First-principles data

[DFT (r2SCAN)] LiV₂N₃ (No. 12): volumetric mass density = 5.02 g cm⁻³, energy relative to competing phases = 6 meV/atom, atomization energy per atom = 5.35 eV/atom, electronic DOS g(E_F) = 0.41 per eV per atom
[DFT (r2SCAN)] Mn₄Nb₂O₉ (No. 165): volumetric mass density = 5.28 g cm⁻³, energy relative to competing phases = -16 meV/atom, atomization energy per atom = 5.86 eV/atom; vs observed: density 5.19 g/cm³ (298 K, X-ray density)
[r²SCAN+rVV10] Al₂BiAs (No. 122): volumetric mass density = 5.23 g cm⁻³, energy relative to competing phases = 44 meV/atom, atomization energy per atom = 3.53 eV/atom
[DFT (r2SCAN)] Pb3ZnTa2O9 (Cm): volumetric mass density = 9.59 g cm⁻³, energy relative to competing phases = 38 meV/atom, atomization energy per atom = 5.61 eV/atom
[r²SCAN+rVV10] In2GeS (Cmcm): volumetric mass density = 5.21 g cm⁻³, energy relative to competing phases = 80 meV/atom, atomization energy per atom = 3.39 eV/atom, electronic DOS g(E_F) = 0.15 per eV per atom
[DFT (r2SCAN)] GdAu (Pm-3m): volumetric mass density = 12.40 g cm⁻³, energy relative to competing phases = 38 meV/atom, atomization energy per atom = 4.57 eV/atom, electronic DOS g(E_F) = 0.53 per eV per atom
[DFT (r2SCAN)] AgAuSe₂ (No. 14): volumetric mass density = 8.38 g cm⁻³, energy relative to competing phases = 19 meV/atom, atomization energy per atom = 2.95 eV/atom, electronic DOS g(E_F) = 0.23 per eV per atom
[r²SCAN+U] MgNiP₂O₇ (No. 5): volumetric mass density = 3.66 g cm⁻³, energy relative to competing phases = 7 meV/atom
[DFT (r2SCAN)] Fe₃Ni₁₃ (No. 187): volumetric mass density = 8.97 g cm⁻³, energy relative to competing phases = 20 meV/atom, atomization energy per atom = 4.73 eV/atom, electronic DOS g(E_F) = 0.74 per eV per atom
[DFT (r2SCAN)] Ir₂HfSi (No. 62): volumetric mass density = 15.98 g cm⁻³, energy relative to competing phases = 38 meV/atom, atomization energy per atom = 7.30 eV/atom, electronic DOS g(E_F) = 0.54 per eV per atom
[r²SCAN+rVV10] YZrN₂ (No. 166): volumetric mass density = 6.61 g cm⁻³, energy relative to competing phases = -9 meV/atom, atomization energy per atom = 7.03 eV/atom, electronic DOS g(E_F) = 0.23 per eV per atom
[DFT (r2SCAN)] Cu₂CdSiSe₄ (No. 121): volumetric mass density = 5.41 g cm⁻³, energy relative to competing phases = -2 meV/atom, atomization energy per atom = 3.43 eV/atom
[r²SCAN+rVV10] scandium monotelluride (No. 225): volumetric mass density = 5.68 g cm⁻³, energy relative to competing phases = 77 meV/atom, atomization energy per atom = 4.62 eV/atom, electronic DOS g(E_F) = 0.73 per eV per atom; vs observed: ScTe (hexagonal, P63/mmc): density 5.65 g/cm³ (298 K)
[DFT (r2SCAN)] chalcopyrite BeSiAs₂ (No. 122): volumetric mass density = 4.09 g cm⁻³, energy relative to competing phases = -116 meV/atom, atomization energy per atom = 3.84 eV/atom
[r²SCAN+rVV10] LaAu3Ga4 (P4/mmm): volumetric mass density = 10.50 g cm⁻³, energy relative to competing phases = 24 meV/atom, atomization energy per atom = 4.01 eV/atom, electronic DOS g(E_F) = 0.41 per eV per atom
[r²SCAN+rVV10] CsPbPS₄ (No. 62): volumetric mass density = 4.30 g cm⁻³, energy relative to competing phases = -50 meV/atom, atomization energy per atom = 3.68 eV/atom